Simulation summary

CoNiPt₅ in Amm2 | r²SCAN | density 18.20 g/cm³ | cohesive energy 5.50 eV/atom | states at Fermi level 0.91 per eV per atom